| Formula | System | Theory | Remark | Result |
|---|---|---|---|---|
| product complex of the gas-phase protolysis MgCp2 + HCl → MgCpCl + CpH | singlet state | ωB97X-D3(BJ) | - | entropy difference ΔS vs. free reactants (298 K, 1 bar) -103.6 J/(mol K); Hirshfeld group charge Q of the atoms originating from the first reactant 0.33 e |
| pre-reaction complex of the gas-phase protonolysis MoOCl3 + (CH3)3CNH2 → MoO((CH3)3CNH)Cl2 + HCl | S = 1/2 | ωB97X-D3(BJ) | - | entropy difference ΔS vs. free reactants (298 K, 1 bar) -199.4 J/(mol K); Hirshfeld group charge Q of the atoms originating from the first reactant -0.28 e; net spin population on the first reactant fragment 0.98 |
| product complex for the gas-phase abstraction reaction Ta(CH3O)5 + OH → Ta(CH3O)4(HCHO) + H2O | S = 1/2 | ωB97X-D3(BJ) | - | entropy difference ΔS vs. free reactants (298 K, 1 bar) -148.2 J/(mol K); length of the additional Ta-O bond between the two reactants 2.36 Å; Mayer bond order (MBO) of the additional Ta–O bond linking the reactants 0.36; Hirshfeld group charge Q of the atoms originating from the first reactant 0.00 e; net spin population on the first reactant fragment 0.97 |
| the reactant complex of the gas-phase protolysis W(CH3O)Br4 + CH3OH → W(CH3O)2Br3 + HBr | doublet | ωB97X-D3(BJ) | - | entropy difference ΔS vs. free reactants (298 K, 1 bar) -168.6 J/(mol K); Hirshfeld group charge Q of the atoms originating from the first reactant -0.22 e; net spin population on the first reactant fragment 1.00 |
| the reactant complex of the gas-phase abstraction Ru(Me-amd)2(CO)2 + OH → Ru(CH3NC(CH2)NCH3)(Me-amd)(CO)2 + H2O | doublet; Me-amd: N,N'-dimethylacetamidinate | ωB97X-D3(BJ) | - | entropy difference ΔS vs. free reactants (298 K, 1 bar) -133.3 J/(mol K); length of the additional N-O bond between the two reactants 2.28 Å; Mayer bond order (MBO) of the additional N–O bond linking the reactants 0.27; Hirshfeld group charge Q of the atoms originating from the first reactant 0.16 e; net spin population on the first reactant fragment 0.26 |
| reactant complex of the gas-phase abstraction Al(CH3CH(CH3)O)(CH3)2 + O → Al(CH3CH(CH2)O)(CH3)2 + OH | spin multiplicity 3 | ωB97X-D3(BJ) | - | entropy difference ΔS vs. free reactants (298 K, 1 bar) -120.7 J/(mol K); length of the additional Al-O bond between the two reactants 1.76 Å; Mayer bond order (MBO) of the additional Al–O bond linking the reactants 1.06; Hirshfeld group charge Q of the atoms originating from the first reactant 0.30 e; net spin population on the first reactant fragment 1.04 |
| gas-phase HfHI3···AlH3 adduct formed prior to ligand exchange to HfH2I2 and AlH2I | singlet state | ωB97X-D3(BJ) | - | entropy difference ΔS vs. free reactants (298 K, 1 bar) -163.1 J/(mol K); length of the additional Hf-Al bond between the two reactants 2.62 Å; Mayer bond order (MBO) of the additional Hf–Al bond linking the reactants 0.60; length of the additional Hf-H bond between the two reactants 2.08 Å; Mayer bond order (MBO) of the additional Hf–H bond linking the reactants 0.37; length of the additional H-Al bond between the two reactants 1.67 Å |
| intermediate of the gas-phase ligand exchange Cu(acac)2 + SiCl4 → Cu(acac)Cl + SiCl3OC(CH3)(CHC(CH3)(O)) | doublet, with both the old and the new bonds; acac: acetylacetonate | ωB97X-D3(BJ) | - | entropy difference ΔS vs. free reactants (298 K, 1 bar) -167.9 J/(mol K); Hirshfeld group charge Q of the atoms originating from the first reactant 0.32 e; net spin population on the first reactant fragment 0.92 |
| the product complex of the gas-phase protolysis TaH2(NH2)Cp2 + NH3 → TaH(NH2)2Cp2 + H2 | singlet | ωB97X-D3(BJ) | - | entropy difference ΔS vs. free reactants (298 K, 1 bar) -122.9 J/(mol K); Hirshfeld group charge Q of the atoms originating from the first reactant 0.23 e |
| reactant complex of the gas-phase abstraction Ti(CH3)2Cp2 + H → Ti(CH2)(CH3)Cp2 + H2 | S = 1/2 | ωB97X-D3(BJ) | - | entropy difference ΔS vs. free reactants (298 K, 1 bar) -57.8 J/(mol K); Hirshfeld group charge Q of the atoms originating from the first reactant -0.03 e; net spin population on the first reactant fragment 0.04 |
| reactant-side complex (gas-phase protolysis, NbI5 + H2O2 → Nb(OOH)I4 + HI) | singlet state | ωB97X-D3(BJ) | - | entropy difference ΔS vs. free reactants (298 K, 1 bar) -157.8 J/(mol K); Hirshfeld group charge Q of the atoms originating from the first reactant -0.07 e |
| gas-phase TaH2(CH3)Cl2···AlH3 adduct formed prior to ligand exchange to TaH3Cl2 and AlH2(CH3) | singlet state | ωB97X-D3(BJ) | - | entropy difference ΔS vs. free reactants (298 K, 1 bar) -155.5 J/(mol K); length of the additional Ta-Al bond between the two reactants 2.78 Å; Mayer bond order (MBO) of the additional Ta–Al bond linking the reactants 0.46; length of the additional H-Al bond between the two reactants 1.71 Å; Mayer bond order (MBO) of the additional H–Al bond linking the reactants 0.43; Hirshfeld group charge Q of the atoms originating from the first reactant 0.05 e |
| the reactant complex of the gas-phase protolysis Ta(OH)2Cl3 + H2O → Ta(OH)3Cl2 + HCl | singlet | ωB97X-D3(BJ) | - | entropy difference ΔS vs. free reactants (298 K, 1 bar) -137.5 J/(mol K); Hirshfeld group charge Q of the atoms originating from the first reactant -0.21 e |
| the reactant complex of the gas-phase protolysis NiCp2 + PH3 → Ni(PH2)Cp + CpH | triplet | ωB97X-D3(BJ) | - | entropy difference ΔS vs. free reactants (298 K, 1 bar) -91.9 J/(mol K); Hirshfeld group charge Q of the atoms originating from the first reactant -0.01 e; net spin population on the first reactant fragment 2.00 |
| product complex (PC) for the ligand exchange TaH2F3(g) + AlH3(g) → TaH3F2(g) + AlH2F(g) | singlet state | ωB97X-D3(BJ) | - | entropy difference ΔS vs. free reactants (298 K, 1 bar) -141.5 J/(mol K); length of the additional Ta-Al bond between the two reactants 2.78 Å; Mayer bond order (MBO) of the additional Ta–Al bond linking the reactants 0.47; length of the additional Ta-H bond between the two reactants 1.91 Å; Mayer bond order (MBO) of the additional Ta–H bond linking the reactants 0.49; length of the additional H-Al bond between the two reactants 1.69 Å |
| reactant complex of the gas-phase abstraction Ni(EtCp)2 + OH → Ni(cyclo[C(CH2CH2)CHCHCHCH])(EtCp) + H2O | S = 1/2 | ωB97X-D3(BJ) | - | entropy difference ΔS vs. free reactants (298 K, 1 bar) -159.9 J/(mol K); length of the additional Ni-O bond between the two reactants 1.79 Å; Mayer bond order (MBO) of the additional Ni–O bond linking the reactants 1.07; Hirshfeld group charge Q of the atoms originating from the first reactant 0.24 e; net spin population on the first reactant fragment 0.90 |
| the reactant complex of the gas-phase protolysis SiHCl2OH + H2O → SiCl2(OH)2 + H2 | singlet | ωB97X-D3(BJ) | - | entropy difference ΔS vs. free reactants (298 K, 1 bar) -125.3 J/(mol K); Hirshfeld group charge Q of the atoms originating from the first reactant -0.10 e |
| gas-phase HfH3Cl···BH3 adduct formed prior to ligand exchange to HfH4 and BH2Cl | singlet state | ωB97X-D3(BJ) | - | entropy difference ΔS vs. free reactants (298 K, 1 bar) -142.4 J/(mol K); length of the additional Hf-B bond between the two reactants 2.28 Å; Mayer bond order (MBO) of the additional Hf–B bond linking the reactants 0.53; length of the additional Hf-H bond between the two reactants 2.10 Å; Mayer bond order (MBO) of the additional Hf–H bond linking the reactants 0.29; length of the additional H-B bond between the two reactants 1.26 Å |
| the reactant complex of the gas-phase oxidative addition IrCp + HI → IrHCpI | triplet | ωB97X-D3(BJ) | - | entropy difference ΔS vs. free reactants (298 K, 1 bar) -141.0 J/(mol K); Hirshfeld group charge Q of the atoms originating from the first reactant -0.20 e; net spin population on the first reactant fragment 1.88 |
| gas-phase PtF6···SiH2Cl2 adduct formed prior to ligand exchange to PtHF5 and SiHCl2F | spin multiplicity 3 | ωB97X-D3(BJ) | - | entropy difference ΔS vs. free reactants (298 K, 1 bar) -120.3 J/(mol K); Hirshfeld group charge Q of the atoms originating from the first reactant 0.04 e; net spin population on the first reactant fragment 1.99 |
| reactant complex of the gas-phase protolysis Cu(dmap)2 + (CH3)2NNH2 → Cu(CH3N(CH3)NH)(dmap) + Hdmap | doublet; Hdmap: 1-dimethylamino-2-propanol, dmap: 1-dimethylamino-2-propoxide | ωB97X-D3(BJ) | - | entropy difference ΔS vs. free reactants (298 K, 1 bar) -192.0 J/(mol K); Hirshfeld group charge Q of the atoms originating from the first reactant -0.05 e; net spin population on the first reactant fragment 0.98 |
| product complex (PC) for the ligand exchange PtH2F4(g) + BH3(g) → PtH3F3(g) + BH2F(g) | singlet state | ωB97X-D3(BJ) | - | entropy difference ΔS vs. free reactants (298 K, 1 bar) -141.4 J/(mol K); length of the additional Pt-B bond between the two reactants 2.49 Å; Mayer bond order (MBO) of the additional Pt–B bond linking the reactants 0.27; Hirshfeld group charge Q of the atoms originating from the first reactant -0.11 e |
| reactant complex of the gas-phase protolysis MoCp2Cl2 + CH3OH → Mo(CH3O)Cp2Cl + HCl | singlet state | ωB97X-D3(BJ) | - | entropy difference ΔS vs. free reactants (298 K, 1 bar) -154.0 J/(mol K); Hirshfeld group charge Q of the atoms originating from the first reactant 0.06 e |
| reactant complex of the gas-phase insertion Ti(N(CH3)2)2Cl2 + SiCl2 → Ti(N(CH3)2)2(SiCl3)Cl | singlet state | ωB97X-D3(BJ) | - | entropy difference ΔS vs. free reactants (298 K, 1 bar) -195.2 J/(mol K); Ti–Cl bond length for the shorter additional bond between the two reactants 2.65 Å; bond order (Mayer) of the shorter extra titanium–chlorine bond joining the two reactants 0.39; titanium–chlorine interatomic distance (longer additional reactant–reactant bond) 2.71 Å; Mayer bond order of the longer additional Ti-Cl bond between the two reactants 0.34; Hirshfeld group charge Q of the atoms originating from the first reactant -0.01 e |
| the reactant complex of the gas-phase ligand exchange Si(OCH3)4 + Zn(C2H5)2 → Si(CH2CH3)(OCH3)3 + Zn(C2H5)(CH3O) | singlet | ωB97X-D3(BJ) | - | entropy difference ΔS vs. free reactants (298 K, 1 bar) -172.0 J/(mol K); Hirshfeld group charge Q of the atoms originating from the first reactant 0.12 e |
| the reactant complex of the gas-phase ligand exchange HfH3I + AlH3 → HfH4 + AlH2I | singlet | ωB97X-D3(BJ) | - | entropy difference ΔS vs. free reactants (298 K, 1 bar) -141.9 J/(mol K); length of the additional Hf-Al bond between the two reactants 2.63 Å; Mayer bond order (MBO) of the additional Hf–Al bond linking the reactants 0.54; length of the additional Hf-H bond between the two reactants 2.07 Å; Mayer bond order (MBO) of the additional Hf–H bond linking the reactants 0.38; length of the additional H-Al bond between the two reactants 1.65 Å |
| the reactant complex of the gas-phase protolysis Cu(dmap)2 + CH3OH → Cu(CH3O)(dmap) + Hdmap | doublet; Hdmap: 1-dimethylamino-2-propanol, dmap: 1-dimethylamino-2-propoxide | ωB97X-D3(BJ) | - | entropy difference ΔS vs. free reactants (298 K, 1 bar) -153.6 J/(mol K); Hirshfeld group charge Q of the atoms originating from the first reactant 0.10 e; net spin population on the first reactant fragment 1.00 |
| post-reaction complex of the abstraction Zn(C2H5)2 + O → Zn(CH3CH)(C2H5) + OH in the gas phase | spin multiplicity 3 | ωB97X-D3(BJ) | - | entropy difference ΔS vs. free reactants (298 K, 1 bar) -83.7 J/(mol K); length of the additional Zn-O bond between the two reactants 1.80 Å; Mayer bond order (MBO) of the additional Zn–O bond linking the reactants 0.94; Hirshfeld group charge Q of the atoms originating from the first reactant 0.47 e; net spin population on the first reactant fragment 1.98 |
| the product complex of the gas-phase ligand exchange GaHF2 + SiH4 → GaH2F + SiH3F | singlet | ωB97X-D3(BJ) | - | entropy difference ΔS vs. free reactants (298 K, 1 bar) -129.7 J/(mol K); Hirshfeld group charge Q of the atoms originating from the first reactant -0.11 e |
| reactant complex of the gas-phase abstraction Sc(Me-amd)3 + OH → Sc(CH3NC(CH2)NCH3)(Me-amd)2 + H2O | doublet; Me-amd: N,N'-dimethylacetamidinate | ωB97X-D3(BJ) | - | entropy difference ΔS vs. free reactants (298 K, 1 bar) -137.9 J/(mol K); length of the additional Sc-O bond between the two reactants 1.98 Å; Mayer bond order (MBO) of the additional Sc–O bond linking the reactants 1.07; Hirshfeld group charge Q of the atoms originating from the first reactant 0.34 e; net spin population on the first reactant fragment 0.97 |
| product complex of the gas-phase protolysis MnCp2 + CH3C(O)OH → Mn(CH3C(O)O)Cp + CpH | sextet | ωB97X-D3(BJ) | a ground state's spin is unsure | entropy difference ΔS vs. free reactants (298 K, 1 bar) -154.2 J/(mol K) |
| pre-reactive complex in the gas-phase reaction of VCl4 with HN(CH3)2 forming V(N(CH3)2)Cl3 and HCl | S = 1/2 | ωB97X-D3(BJ) | - | entropy difference ΔS vs. free reactants (298 K, 1 bar) -170.0 J/(mol K); Hirshfeld group charge Q of the atoms originating from the first reactant -0.23 e; net spin population on the first reactant fragment 0.99 |